Li2PbCuF8 in Cmmm by DFT-r2SCAN -> electron effective mass along [100] 0.90 m₀, electron effective mass along c 1.3 m₀, m_e* along b 2.0 m₀
C10H10Cl2N2 in P-1 by r2SCAN+rVV10 -> E above hull 287 meV per atom, energy of cohesion 4.79 eV atom⁻¹, crystallographic density D_x 1.50 g/cm3
PdIrBr6 in C2/m by r2SCAN+rVV10 -> net magnetic moment μ 0.00 Bohr magnetons per atom
LiCaBr3 in P21/m by r2SCAN+rVV10 shifted to the HSE06 gap -> threshold energy for direct absorption of 1 per micrometer 6.27 eV, theoretical absorption threshold measured from the band-gap energy 0.30 eV, threshold energy for direct absorption of 10 per micrometer 6.66 eV, direct-transition absorption coefficient α(589 nm) 0.00 per μm, ideal solar cell efficiency for a 0.5 μm thick absorber with direct absorption only 0.0 %
Sc2ZrAg in Imm2 by DFT-r2SCAN -> avg. Bader vol. (Sc) 14.2 Å³, avg. Bader vol. (Zr) 28.7 Å³, avg. Bader vol. (Ag) 30.2 Å³
C18H13Cl2NO3 in P-1 by r2SCAN+rVV10 -> ⟨q_Bader⟩(C) 0.24 e, ⟨q_Bader⟩(H) 0.07 e, ⟨q_Bader⟩(O) -1.17 e, ⟨q_Bader⟩(N) -1.24 e, ⟨q_Bader⟩(Cl) -0.23 e
La8RuIr2Pd in P2/m by DFT-r2SCAN -> ⟨q_Bader⟩(La) 1.08 e, ⟨q_Bader⟩(Ru) -2.13 e, ⟨q_Bader⟩(Ir) -2.28 e, ⟨q_Bader⟩(Pd) -1.93 e
Ba3MnRu2O9 in P-3m1 by r2SCAN+U -> elastic stiffness C11 256 GPa, elastic stiffness C12 93.8 GPa, elastic stiffness C13 84.1 GPa, elastic stiffness C33 261 GPa, elastic stiffness C44 69.4 GPa, elastic stiffness C14 12.8 GPa
AgMgInSe3 in Cm by r2SCAN+rVV10 -> electron band mass 0.14 m₀
SmPtGe in Pmmn by DFT-r2SCAN -> ħω_p 3.05 eV, Fermi velocity v_F (rms) 4.87 ×10⁵ m/s, figure of merit ρ_0λ 27.3 ×10⁻¹⁶ Ω m², ω_p,min 2.57 eV, plasma frequency along the direction where it is highest 3.65 eV, ρ × λ (best axis) 19.5 ×10⁻¹⁶ Ω m²
BaAu2SnSe3S in P1 by r2SCAN+rVV10 -> n(Ba 5p) per atom summed over filled states 6.0, DOS-weighted average of E − E_VBM over occupied Ba 5p states -13.52 eV, n(Au 5d) per atom summed over filled states 9.6, DOS-weighted average of E − E_VBM over occupied Au 5d states -3.54 eV, n(Sn 5s) per atom summed over filled states 1.3, DOS-weighted average of E − E_VBM over occupied Sn 5s states -8.82 eV
KTl2BiCl6 in R3 by r2SCAN + spin-orbit coupling -> spin-splitting energy ΔE (VB) 0.00 meV, conduction band spin-splitting energy 65 meV, CB spin-splitting coefficient α 0.31 eV Å